formula & system & theory & remark & result \\
\hline
gas-phase reaction WOCl$_3$F + HF → WOCl$_2$F$_2$ + HCl & - & transition-state theory with Eckart tunneling on PW6B95-D3(BJ)//ωB97X-D3(BJ) & the same calculation in ωB97M-V missed its lab check on rates & log10 of the high-pressure-limit rate constant (cm³ molecule⁻¹ s⁻¹) at 100 °C -17.3; log10 of the high-pressure-limit rate constant (cm³ molecule⁻¹ s⁻¹) at 200 °C -16.5; log10 of the high-pressure-limit rate constant (cm³ molecule⁻¹ s⁻¹) at 300 °C -15.9; log10 of the high-pressure-limit rate constant (cm³ molecule⁻¹ s⁻¹) at 400 °C -15.5 \\
vapour-phase ligand metathesis PtH(CH$_3$)(1,5-C8H12) + SiH$_4$ → PtH$_2$(1,5-C8H12) + SiH$_3$CH$_3$ & cod: 1,5-cyclooctadiene & transition-state theory with Eckart tunneling on PW6B95-D3(BJ)//ωB97X-D3(BJ) & not checked against measurements & log10 of the high-pressure-limit rate constant (cm³ molecule⁻¹ s⁻¹) at 100 °C -27.0; log10 of the high-pressure-limit rate constant (cm³ molecule⁻¹ s⁻¹) at 200 °C -24.4; log10 of the high-pressure-limit rate constant (cm³ molecule⁻¹ s⁻¹) at 300 °C -22.6; log10 of the high-pressure-limit rate constant (cm³ molecule⁻¹ s⁻¹) at 400 °C -21.3 \\
gas-phase protolysis Ni(dmap)2 + CH3OH → Ni(CH3O)(dmap) + Hdmap & Hdmap: 1-dimethylamino-2-propanol, dmap: 1-dimethylamino-2-propoxide & transition-state theory with Eckart tunneling on PBE0-D3(BJ)//ωB97X-D3(BJ) (ωB97X-V for some structures) & the same calculation in ωB97M-V missed its lab check on rates; in ωB97M-V at 300 °C it's limited by the products' separation, so only an upper bound; needs a change of spin, so may be far slower; another path, which needs no crossing of spins, may set the rate; overstated, as the saddle lies below the reactants & log10(k$_∞$/cm³ molecule⁻¹ s⁻¹) at 100 °C on the triplet surface -16.0; log10(k$_∞$/cm³ molecule⁻¹ s⁻¹) at 200 °C on the triplet surface -13.8; log10(k$_∞$/cm³ molecule⁻¹ s⁻¹) at 300 °C on the triplet surface -12.4; log10(k$_∞$/cm³ molecule⁻¹ s⁻¹) at 400 °C on the triplet surface -11.5 \\
the gas-phase oxidative addition Ir(Me-amd)(CO) + CH4 → IrH(Me-amd)(CH3)(CO) & Me-amd: N,N'-dimethylacetamidinate & transition-state theory with Eckart tunneling on ωB97M-V//ωB97X-D3(BJ) & this method missed its lab check on rates; in ωB97M-V at 300 °C it's limited by collisions, so only an upper bound; overstated, as the saddle lies below the reactants; may be far slower at low pressure & log10 of the high-pressure-limit rate constant (cm³ molecule⁻¹ s⁻¹) at 100 °C -9.2; log10 of the high-pressure-limit rate constant (cm³ molecule⁻¹ s⁻¹) at 200 °C -9.2; log10 of the high-pressure-limit rate constant (cm³ molecule⁻¹ s⁻¹) at 300 °C -9.2; log10 of the high-pressure-limit rate constant (cm³ molecule⁻¹ s⁻¹) at 400 °C -9.2 \\
the gas-phase protolysis W(OH)Br4 + H2O → W(OH)2Br3 + HBr & - & transition-state theory with Eckart tunneling on PW6B95-D3(BJ)//ωB97X-D3(BJ) & the same calculation in ωB97M-V missed its lab check on rates; strong spin-orbit coupling is left out & log10 of the high-pressure-limit rate constant (cm³ molecule⁻¹ s⁻¹) at 100 °C -15.6; log10 of the high-pressure-limit rate constant (cm³ molecule⁻¹ s⁻¹) at 200 °C -15.2; log10 of the high-pressure-limit rate constant (cm³ molecule⁻¹ s⁻¹) at 300 °C -14.9; log10 of the high-pressure-limit rate constant (cm³ molecule⁻¹ s⁻¹) at 400 °C -14.7 \\
gas-phase oxidative addition Rh(hfac)(CO)$_2$ + CH$_3$OH → RhH(CH$_3$O)(hfac)(CO)$_2$ & hfac: hexafluoroacetylacetonate & transition-state theory with Eckart tunneling on PW6B95-D3(BJ)//ωB97X-D3(BJ) & the same calculation in ωB97M-V missed its lab check on rates; may be far slower at low pressure & log10 of the high-pressure-limit rate constant (cm³ molecule⁻¹ s⁻¹) at 100 °C -39.4; log10 of the high-pressure-limit rate constant (cm³ molecule⁻¹ s⁻¹) at 200 °C -34.1; log10 of the high-pressure-limit rate constant (cm³ molecule⁻¹ s⁻¹) at 300 °C -30.6; log10 of the high-pressure-limit rate constant (cm³ molecule⁻¹ s⁻¹) at 400 °C -28.2 \\
gas-phase reaction SiF$_4$ + PH$_3$ → PH$_2$SiF$_3$ + HF & - & transition-state theory with Eckart tunneling on ωB97M-V//ωB97X-D3(BJ) & this method missed its lab check on rates & log10 of the high-pressure-limit rate constant (cm³ molecule⁻¹ s⁻¹) at 100 °C -46.0; log10 of the high-pressure-limit rate constant (cm³ molecule⁻¹ s⁻¹) at 200 °C -39.0; log10 of the high-pressure-limit rate constant (cm³ molecule⁻¹ s⁻¹) at 300 °C -34.4; log10 of the high-pressure-limit rate constant (cm³ molecule⁻¹ s⁻¹) at 400 °C -31.1 \\
the gas-phase protolysis AlF3 + PH3 → Al(PH2)F2 + HF & - & transition-state theory with Eckart tunneling on ωB97M-V//ωB97X-D3(BJ) & this method missed its lab check on rates & log10 of the high-pressure-limit rate constant (cm³ molecule⁻¹ s⁻¹) at 100 °C -26.5; log10 of the high-pressure-limit rate constant (cm³ molecule⁻¹ s⁻¹) at 200 °C -23.6; log10 of the high-pressure-limit rate constant (cm³ molecule⁻¹ s⁻¹) at 300 °C -21.6; log10 of the high-pressure-limit rate constant (cm³ molecule⁻¹ s⁻¹) at 400 °C -20.2 \\
gas-phase reaction Ni(tmeda)Cl$_2$ + SiH(CH$_3$)$_3$ → NiH(tmeda)Cl + SiCl(CH$_3$)$_3$ & tmeda: tetramethylethylenediamine & transition-state theory with Eckart tunneling on PBE0-D3(BJ)//ωB97X-D3(BJ) & not checked against measurements & log10 of the high-pressure-limit rate constant (cm³ molecule⁻¹ s⁻¹) at 100 °C -27.4; log10 of the high-pressure-limit rate constant (cm³ molecule⁻¹ s⁻¹) at 200 °C -25.0; log10 of the high-pressure-limit rate constant (cm³ molecule⁻¹ s⁻¹) at 300 °C -23.4; log10 of the high-pressure-limit rate constant (cm³ molecule⁻¹ s⁻¹) at 400 °C -22.3 \\
the gas-phase protolysis In(CH3)Cl2 + HCl → InCl3 + CH4 & - & transition-state theory with Eckart tunneling on ωB97M-V//ωB97X-D3(BJ) & this method missed its lab check on rates & log10 of the high-pressure-limit rate constant (cm³ molecule⁻¹ s⁻¹) at 100 °C -21.5; log10 of the high-pressure-limit rate constant (cm³ molecule⁻¹ s⁻¹) at 200 °C -19.9; log10 of the high-pressure-limit rate constant (cm³ molecule⁻¹ s⁻¹) at 300 °C -18.7; log10 of the high-pressure-limit rate constant (cm³ molecule⁻¹ s⁻¹) at 400 °C -17.9 \\
gas-phase protolysis MoH2(EtCp)2 + N2H4 → MoH2(NH2NH)(EtCp) + EtCpH & EtCpH: 1-ethylcyclopentadiene & transition-state theory with Eckart tunneling on PBE0-D3(BJ)//ωB97X-D3(BJ) & the same calculation in ωB97M-V missed its lab check on rates & log10 of the high-pressure-limit rate constant (cm³ molecule⁻¹ s⁻¹) at 100 °C -36.6; log10 of the high-pressure-limit rate constant (cm³ molecule⁻¹ s⁻¹) at 200 °C -32.1; log10 of the high-pressure-limit rate constant (cm³ molecule⁻¹ s⁻¹) at 300 °C -29.1; log10 of the high-pressure-limit rate constant (cm³ molecule⁻¹ s⁻¹) at 400 °C -27.0 \\
gas-phase ligand-exchange reaction BBr$_3$ + AlI$_3$ → BBr$_2$I + AlBrI$_2$ & - & transition-state theory with Eckart tunneling on CCSD(T)//ωB97X-D3(BJ) & not checked against measurements; overstated, as the saddle lies below the reactants; its basis overbinds saddles with such heavy atoms, so the barrier is probably too low & log10 of the high-pressure-limit rate constant (cm³ molecule⁻¹ s⁻¹) at 100 °C -13.5; log10 of the high-pressure-limit rate constant (cm³ molecule⁻¹ s⁻¹) at 200 °C -13.9; log10 of the high-pressure-limit rate constant (cm³ molecule⁻¹ s⁻¹) at 300 °C -14.2; log10 of the high-pressure-limit rate constant (cm³ molecule⁻¹ s⁻¹) at 400 °C -14.4 \\
Al(CH$_3$)$_2$Cl + Si$_2$Cl$_6$ → Al(SiCl$_3$)(CH$_3$)Cl + SiCl$_3$CH$_3$ (silylation, gas phase) & - & transition-state theory with Eckart tunneling on r²SCAN-D4//ωB97X-D3(BJ) & not checked against measurements & log10 of the high-pressure-limit rate constant (cm³ molecule⁻¹ s⁻¹) at 100 °C -31.3; log10 of the high-pressure-limit rate constant (cm³ molecule⁻¹ s⁻¹) at 200 °C -28.1; log10 of the high-pressure-limit rate constant (cm³ molecule⁻¹ s⁻¹) at 300 °C -26.0; log10 of the high-pressure-limit rate constant (cm³ molecule⁻¹ s⁻¹) at 400 °C -24.4 \\
gas-phase reaction MoOF$_4$ + (CH$_3$)$_3$CNH$_2$ → MoO((CH$_3$)$_3$CNH)F$_3$ + HF & - & transition-state theory with Eckart tunneling on r²SCAN-D4//ωB97X-D3(BJ) & the same calculation in ωB97M-V missed its lab check on rates & log10 of the high-pressure-limit rate constant (cm³ molecule⁻¹ s⁻¹) at 100 °C -18.3; log10 of the high-pressure-limit rate constant (cm³ molecule⁻¹ s⁻¹) at 200 °C -17.7; log10 of the high-pressure-limit rate constant (cm³ molecule⁻¹ s⁻¹) at 300 °C -17.2; log10 of the high-pressure-limit rate constant (cm³ molecule⁻¹ s⁻¹) at 400 °C -16.8 \\
the gas-phase protolysis RuF5 + HBr → RuBrF4 + HF & - & transition-state theory with Eckart tunneling on CCSD(T)//ωB97X-D3(BJ) & the same calculation in ωB97M-V missed its lab check on rates; in ωB97M-V at 300 °C it's limited by collisions, so only an upper bound; overstated, as the saddle lies below the reactants; its basis overbinds saddles with such heavy atoms, so the barrier is probably too low & log10 of the high-pressure-limit rate constant (cm³ molecule⁻¹ s⁻¹) at 100 °C -9.5; log10 of the high-pressure-limit rate constant (cm³ molecule⁻¹ s⁻¹) at 200 °C -9.5; log10 of the high-pressure-limit rate constant (cm³ molecule⁻¹ s⁻¹) at 300 °C -9.5; log10 of the high-pressure-limit rate constant (cm³ molecule⁻¹ s⁻¹) at 400 °C -9.5 \\
gas-phase protolysis WH(NH2)Cp2 + NH3 → W(NH2)2Cp2 + H2 & - & transition-state theory with Eckart tunneling on r²SCAN-D4//ωB97X-D3(BJ) & the same calculation in ωB97M-V missed its lab check on rates & log10 of the high-pressure-limit rate constant (cm³ molecule⁻¹ s⁻¹) at 100 °C -35.0; log10 of the high-pressure-limit rate constant (cm³ molecule⁻¹ s⁻¹) at 200 °C -30.5; log10 of the high-pressure-limit rate constant (cm³ molecule⁻¹ s⁻¹) at 300 °C -27.5; log10 of the high-pressure-limit rate constant (cm³ molecule⁻¹ s⁻¹) at 400 °C -25.4 \\